First-principles data

| Compound | Space group | Case | Functional | Remark | Principal ¹³C hyperfine coupling constant of smallest magnitude [MHz] | Intermediate-magnitude principal value of the ¹³C hyperfine tensor [MHz] | Largest-magnitude principal value of the ¹³C hyperfine tensor [MHz] | Core polarisation term of the ¹³C isotropic HFCC [MHz] |
|---|---|---|---|---|---|---|---|---|
| beta-silicon carbide | - | H interstitial defect next to a vacant C site, 3C polytype, charge 0, spin 1/2, about C2v symmetry, nucleus: C with 4 Si at 1.87 to 1.89 Å, 1.87 Å from the atom with the most spin, mean of 4 alike | HSE06 hybrid DFT | - | 5.67 | 5.76 | 11.9 | -1.38 |
| cubic diamond (carbon) | - | single vacancy next to substitutional As, charge 0, spin 1/2, about C2h symmetry, nucleus: C with 3 C at 1.51 to 1.54 Å and 1 As at 2.01 Å, with the most spin, mean of 4 alike | HSE06 hybrid DFT | - | 40.0 | 40.5 | 99.8 | -22.5 |
| MgO (magnesium oxide) | Fm$\bar{3}$m | O-site C, charge -1, spin 1/2, about D3d symmetry, nucleus: C with 6 Mg at 2.11 Å, part of the defect and with the most spin | HSE06 hybrid DFT | - | -47.7 | -47.7 | 136 | -68.6 |
| sapphire (alumina) | - | vacant O site next to O-site C, charge -1, spin 1/2, about C1 symmetry, nucleus: C with 4 Al at 1.85 to 1.91 Å, part of the defect, 4.03 Å from the atom with the most spin | HSE06 hybrid DFT | - | 27.4 | 27.7 | 84.0 | -20.5 |
| sinoite (disilicon dinitride oxide) | - | N-site C, charge 0, spin 1/2, about C1 symmetry, nucleus: C with 3 Si at 1.80 to 1.81 Å, part of the defect and with the most spin | HSE06 hybrid DFT | - | -8.95 | -9.04 | 192 | -75.8 |
| diamond cubic silicon | Fd$\bar{3}$m | substitutional S next to substitutional C, charge +1, spin 1/2, about C3v symmetry, nucleus: C with 3 Si at 1.91 Å, part of the defect and with the most spin | HSE06 hybrid DFT | sensitive to the k-mesh; rough, as it's sensitive to the k-mesh | 23.3 | 23.3 | 180 | -62.8 |